Calculated properties

When Rb2Fe4Zn2O7 (P42/mnm, tetragonal) is calculated with PBE+U, the net spin moment is 0.0 μB/atom.
When AgCuIn4 (I422, tetragonal) is calculated with vdW-DF-C09, the E_form is 0.0 eV per atom.
We ran DFT-r2SCAN on SiSn (Pm-3m, cubic) and found that its volume is 21 A^3/atom.
When HfSi5N8 (Pm, monoclinic) (cell parameters taken from GeSi5N8) is calculated with HSE06@PBE, the calculated smallest valence-to-conduction band gap at the same k-point is 4.666 eV.
When Sn2GeSiO8 (Pm, monoclinic) is calculated with DFT (LDA), the orientationally averaged effective hole mass (harmonic average) is 1.521 mₑ.
We ran MACE-MPA-0+D3(BJ) (machine-learned potential) on 1T-HfSe2 (biaxially strained by +3% in the (0001) plane) and found that its strain energy is 15.99 meV per atom and its mean biaxial stress (tension positive) is 3.394 GPa.
We ran DFT-PBE on AlB2-type TiB2 (P6/mmm, hexagonal) and found that its lattice constant a is 3.032 Å, its unit-cell parameter c is 3.228 Å, its ρ is 4.490 g cm⁻³ and its ⟨dNN⟩ is 1.961 Å. When it is measured, a = 3.028 Å (hexagonal) and the density is 4.4 g/cm³ (hexagonal).
When HfZr2N3 (P21/m, monoclinic) (uniaxial [100] strain of +1%) is calculated with DFT-PBE, the DOS near EF (about ±0.4 eV) is 0.313 states/eV per atom, the strain energy is 1.279 meV per atom and the tension-positive uniaxial stress is 3.486 GPa.
When InAl2Sb3 (P3m1, trigonal) is calculated with PET-MAD-S 1.6 (machine-learned potential), the Voigt–Reuss–Hill shear modulus is 23.68 GPa, the VRH-averaged elastic modulus E is 61.02 GPa, the elastic modulus C11 is 84.55 GPa, the elastic modulus C12 is 32.32 GPa, the elastic modulus C13 is 26.54 GPa and the elastic modulus C33 is 92.47 GPa.
When a sheet of GeSe (on the lattice of SnSe) is calculated with HSE06@PBE, the calculated band gap is 2.0 eV.
We ran SevenNet-l3i5 (machine-learned potential) on Ta3CN2 (Amm2, orthorhombic) and found that its total energy with respect to the Imm2 configuration with 50% unlike-atom pairs is 16.93 meV per atom.
We ran DFT-PBEsol on CoFe (Cmmm, orthorhombic) (at p = 6 GPa) and found that its net spin moment is 2.1 μB/atom. In experiments on CoFe (Pm-3m) at ambient pressure, the saturation moment per atom is 2.5 μB (0 K).